Q: What does DFT-PBEsol give for tetragonal LiNi2Al (P4/mmm, no. 123)?
A: The bulk modulus is 112 GPa.